WMoS4, sheet, +2% uniaxial strain in its plane, at right angles to a shortest lattice vector
functional: PET-OMat-S (machine-learned potential)
strain energy Es: 4.290 meV/atom
uniaxial stress (tension positive): 2.320 N/m

beta-SnAg₈Se₆, [010], [001] shear strain component = +1.8%
functional: PET-OMAD-S (machine-learned potential)
strain energy Es: 0.248 meV/atom
τ_shear: 0.186 GPa